Computed values

HISS gives a CoPt₄Ni₄(100) slab (I4/mmm) (slab thickness = 11.9 Å) an electron work function of 4.53 eV.
DFT (PBEsol) predicts that NiAgCuAl₄ (Pm) has a ΔH_f of -0.15 eV/atom.
r2SCAN meta-GGA predicts that Ca_K in K₂H₂FeOF₅ (C2/c) (1 of 8 replaced) has a substitution energy of -2.59 eV.
SevenNet-0 (machine-learned potential) predicts that Sc₃NiGa₃Ge₂ (P6̄2m) has a ΔH_f of -0.73 eV/atom.
r²SCAN+rVV10 gives Re substituting for Mo in TiMo2TaS8 (P-6m2) (1 in 6) an electronic density of states near the Fermi level (within about 0.4 eV) of 0.367 states/eV per atom, a spin polarization near E_F of -8.97 % and a maximum local spin moment of 0.159 μB.
DFT-LDA predicts that As_S in zinc gallium sulfide (ZnGa₂S₄) (P4̄2m) (1 of 16 replaced) has a computed HOMO-LUMO gap of 0.183 eV.
r²SCAN+SOC gives As substituting for Sb in Mg8LaSb6 (R-3) (1 in 12) an electronic density of states near the Fermi level (within about 0.4 eV) of 0.225 states/eV per atom.
MACE-MPA-0 (machine-learned potential) predicts that a Zr₆SnBi₂(101̄0) slab (P6̄2m) (slab thickness = 6.7 Å) has a surface energy γ of 1.06 J/m².
DFT (PBEsol) predicts that Pt_Si (10-fold site) in pentatantalum trisilicide (Ta₅Si₃) (Fmmm) (1 of 12 replaced) (remark: doubtful) has a substitution energy of 0.26 eV.
r2SCAN meta-GGA predicts that the (110) surface of Cd2OS (I-42d) (5.8 Å film) has an E_vac − E_CBM of 4.31 eV.
SOGGA predicts that a film with its surfaces parallel to the (100) planes of ScMnSi (with a thickness of about 8 Å, orientation given in the ordered crystal's own axes) has a computed VBM–CBM gap of 0.00 eV.
HSE06 hybrid DFT gives YFeIrSi2 (I-4m2) a computed VBM–CBM gap of 0.00 eV.
HSE06 hybrid DFT gives Lu_Y in orthorhombic lanthanum yttriate (1 of 8 replaced) a computed largest E_g near the Fermi energy of 6.356 eV and a computed HOMO-LUMO gap of 6.356 eV.
HSE06 hybrid DFT gives Au_Pb (site 1 of 2) in MgPb₂SnTe₄ (P2/m) (1 of 8 replaced) a computed largest E_g near the Fermi energy of 0.348 eV and a computed HOMO-LUMO gap of 0.000 eV.
PBEsol+DMFT gives Rh substituting for Ge in MnGaGe (P4/nmm) (1 in 8) a largest long-lived d-shell local moment in the paramagnetic state of 2.772 μB and a maximum instantaneous local moment of a d shell of 3.141 μB.
PBEsol+DMFT gives LaYMn₄Si₄ (P4/mmm) a largest long-lived d-shell local moment in the paramagnetic state of 2.167 μB and a maximum instantaneous local moment of a d shell of 2.765 μB.
r2SCAN meta-GGA gives BaCaCoN2 (C2/m) an electronic density of states near the Fermi level (within about 0.4 eV) of 0.466 states/eV per atom, a spin polarization near E_F of -42.05 % and a maximum local spin moment of 1.338 μB.
MS-PBEl predicts that Hᵢ⁰ in Ca₂AgIn₅ (I4/mmm) (periodic cell with 32 atoms) has an electronic density of states near the Fermi level (within about 0.4 eV) of 0.422 states/eV per atom.
r²SCAN+rVV10 predicts that Sb_In in wolframite-type indium orthovanadate (1 of 4 replaced) has a substitution energy of 1.62 eV.
MS-PBEl predicts that CuCdBi (F4̄3m) has an electronic density of states near the Fermi level (within about 0.4 eV) of 0.337 states/eV per atom.
OFR2 predicts that Ti_Si⁰ (site 1 of 2) in Ti₂Nb₈Ge₃Si₃ (P1) (32-atom cell, μ_i = μ_i(pure element)) (remark: doubtful: it includes the strain energy of another functional's geometry) has an E_f of 2.32 eV.
HSE06 hybrid DFT predicts that Hᵢ⁰ in SrCeN₂ (R3̄m) (28-atom cell, μ_i = μ_i(pure element)) (remark: doubtful: it includes the strain energy of another functional's geometry) has an E_f of 0.66 eV.
r2SCAN meta-GGA predicts that Sc₄IrCu₂Al (R3̄m) has a cell parameter a of 4.621 Å, a c-axis length of 22.77 Å, a density of 6.224 g/cm^3, a mean nearest-neighbour distance of 2.755 Å and a shortest interatomic distance of 2.699 Å.
DFT (PBEsol) gives Fe_Mn⁰ in MnFeGa₂ (P4/mmm) (periodic cell with 32 atoms) an electronic density of states near the Fermi level (within about 0.4 eV) of 0.762 states/eV per atom, a spin polarization near E_F of -54.98 %, a total magnetization of the cell of 33.1 μB and a maximum local spin moment of 2.498 μB.